Computed values

We ran ωB97M-V/SMD//B3LYP-D4 with no outer waters on the [VO(O₂)(H₂O)₄]⁺ cation in water (distorted pentagonal bipyramidal, singlet, ligand bound by 2 O; ligand, in any protonation state: peroxide) and found that its V–O(ligand) Wiberg bond index is 0.80, its Wiberg bond index (WBI) of the V–oxo bond is 2.12, its lowest Wiberg index between vanadium and an aqua ligand is 0.17 and its highest WBI among the V–H2O bonds is 0.33.